Computed values

When the reaction MoO2Cl2 → MoO2Cl* + Cl* at a full inhibitor layer of acetic acid (bound by AcOH → C2H3O2* + ½ H2; 6.7 per nm²), less one molecule per cell, on clean copper (111) surface (1.48 nm² cell, gas at 10 Pa) is calculated with transition-state theory on r2SCAN+rVV10 (remark: not checked against measurements; from a constrained structure, not a true saddle; the inhibitors move aside, over an unknown barrier; the top may be a constrained point on the way into the layer; with estimated vibrations), the log10 of the reverse rate constant in s⁻¹ (400 °C) is 7.3 and the log10 of the forward rate per site in s⁻¹, ignoring the reverse reaction (400 °C) is 4.2.

We ran transition-state theory on rev-vdW-DF2//r2SCAN+rVV10 on the reaction Ru(EtCp)(dmpd) → C14H19Ru* + H* (by C-H scission; Ru(EtCp)(dmpd) = (2,4-dimethylpentadienyl)(ethylcyclopentadienyl)ruthenium) at a full inhibitor layer of 3-hexyne (bound by hexyne → C6H9* + ½ H2; 3.2 per nm²) on clean ruthenium (0001) surface (1.57 nm² cell, gas at 10 Pa) (remark: not checked against measurements; a product has no bond to the surface, and might desorb; with estimated vibrations) and found that its log10 of the reverse rate constant in s⁻¹ (250 °C) is 3.5.

When the reaction O-H* + Mo(PhEt)2 → O-Mo(PhEt)(PhEt·H)* (Mo(PhEt)2 = bis(ethylbenzene)molybdenum) at a full inhibitor layer of bis(dimethylamino)dimethylsilane (bound by SiMe2(NMe2)2 + H* → SiC4H12N* + C2H7N; 1.8 per nm²), less one molecule per cell, on a-Al$_2$O$_3$ slab with 7.2 surface OH per nm² (1.11 nm² cell, gas at 10 Pa) is calculated with transition-state theory on optB88-vdW//r2SCAN+rVV10 (remark: not checked against measurements; an unconfirmed saddle; one patch of a glass that a learned potential made; the slab has a lower form; with estimated vibrations), the log10 of the reverse rate constant in s⁻¹ (250 °C) is 9.5.

We ran transition-state theory on r2SCAN+rVV10 on the reaction C4H10O3P* + H2O → BuPO3H2 + OH* at a full inhibitor layer of butylphosphonic acid (bound by BuPO3H2 → PC4H10O3* + ½ H2; 5.4 per nm²) on clean tungsten (110) surface (1.48 nm² cell, gas at 10 Pa) (remark: this method missed its lab check on layers' densities and losses; other bonds change too) and found that its log10 of the reverse rate constant in s⁻¹ (250 °C) is 10.5, its Arrhenius activation energy of desorption of the gaseous product (250 °C) is 1.33 eV, its log10 of the prefactor of desorption of the gaseous product in s⁻¹ (250 °C) is 22.8 and its log10 of the rate constant of desorption of the gaseous product in s⁻¹ (250 °C) is 10.0.

When the reaction O-H* + Ru(EtCp)2 → O-Ru(EtCp)* + EtCpH (Ru(EtCp)2 = bis(ethylcyclopentadienyl)ruthenium) at a full inhibitor layer of acetic acid (bound by AcOH + OH* → C2H3O2* + H2O; 6.7 per nm²), less one molecule per cell, on amorphous HfO2 with 6.7 OH per nm² (1.19 nm² cell, gas at 10 Pa) is calculated with transition-state theory on ωB97M-V//r2SCAN+rVV10 (remark: not checked against measurements; a surface atom is drawn up, over an unknown barrier; an unconfirmed saddle; one patch of a glass that a learned potential made; other bonds change too; with estimated vibrations), the log10 of the reverse rate constant in s⁻¹ (250 °C) is 7.6.

We ran transition-state theory on optB88-vdW//r2SCAN+rVV10 on the reaction Si(nPr)(OMe)3 → Si(nPr)(OMe)2* + OMe* (Si(nPr)(OMe)3 = trimethoxy(propyl)silane) on clean molybdenum (110) surface (1.12 nm² cell, gas at 10 Pa) (remark: r2SCAN+rVV10 missed its lab check on sticking probabilities; a lower path may exist) and found that its log10 of the reverse rate constant in s⁻¹ (250 °C) is 4.7 and its log10 of the reaction probability per collision (250 °C) is 0.0.

When the reaction MoOCl4 → MoOCl3* + Cl* at a full inhibitor layer of pyridine (bound by pyridine → C5H4N* + ½ H2; 4.5 per nm²) on clean (100) surface of TiN (1.78 nm² cell, gas at 10 Pa) is calculated with transition-state theory on r2SCAN+rVV10 (remark: not checked against measurements; a product has no bond to the surface, and might desorb; each molecule is taken to wait as the bound ion; its electronic state is in doubt; with estimated vibrations), the log10 of the reverse rate constant in s⁻¹ (400 °C) is 7.3.

When the reaction O-H* + HfCpCl3 → O-Hf(C5H5)Cl2* + HCl (HfCpCl3 = trichloro(cyclopentadienyl)hafnium) on β-Si3N4(0001) with 6.0 OH and 6.0 NH per nm² (1.50 nm² cell, gas at 10 Pa) is calculated with transition-state theory on HSE06-D3(BJ)//r2SCAN+rVV10 (remark: r2SCAN+rVV10 missed its lab check on sticking probabilities; the slab has a lower form), the log10 of the reverse rate constant in s⁻¹ (250 °C) is 12.0 and the log10 of the reaction probability per collision (250 °C) is -3.9.

When the reaction MoCl5 → MoCl4* + Cl* at a full inhibitor layer of 3-hexyne (bound by hexyne → C6H9* + ½ H2; 3.0 per nm²) on clean platinum (111) surface (1.67 nm² cell, gas at 10 Pa) is calculated with transition-state theory on r2SCAN+rVV10 (remark: not checked against measurements; a surface atom is drawn up, over an unknown barrier; an unconfirmed saddle; each molecule is taken to wait as the bound ion; with estimated vibrations), the log10 of the reverse rate constant in s⁻¹ (400 °C) is 9.9.

When the reaction O-H* + Hf(NMe2)4 → O-Hf(NMe2)3* + HNMe2 (Hf(NMe2)4 = tetrakis(dimethylamido)hafnium) at a full inhibitor layer of 1,2,4-triazole (bound by triazole + OH* → C2H2N3* + H2O; 3.4 per nm²), less one molecule per cell, on a-SiO$_2$ slab with 4.1 surface OH per nm² (1.45 nm² cell, gas at 10 Pa) is calculated with transition-state theory on ωB97M-V//r2SCAN+rVV10 (remark: not checked against measurements; from a constrained structure, not a true saddle; one patch of a glass that a learned potential made; the slab has a lower form; with estimated vibrations), the log10 of the reverse rate constant in s⁻¹ (250 °C) is 9.4 and the log10 of the reaction probability per collision (250 °C) is 0.0.

When the reaction O-H* + HfI4 → O-HfI3* + HI on hydroxylated ($\bar{1}$11) surface of monoclinic ZrO$_2$, with 4.5 bridging OH groups per nm² (1.33 nm² cell, gas at 10 Pa) is calculated with transition-state theory on ωB97M-V//r2SCAN+rVV10 (remark: r2SCAN+rVV10 missed its lab check on sticking probabilities; a lower path may exist; other bonds change too), the log10 of the reverse rate constant in s⁻¹ (250 °C) is 12.5 and the log10 of the reaction probability per collision (250 °C) is 0.0.